Q: What does LDA give for a neutral Rb vacancy defect (site 2 of 2) in Rb2KTlBr4 (P2/m, monoclinic) (supercell of 32 atoms) (remark: doubtful)?
A: The total spin moment per cell is 0.002 Bohr magnetons and the maximum site-projected spin moment is 0.000 Bohr magnetons.

Task: estimate the r2SCAN result for N substituting for O in LaZrSbO6 (P312) (5.56% N).
Answer: total spin moment per cell 1 Bohr magnetons and maximum site-projected spin moment 0.722 Bohr magnetons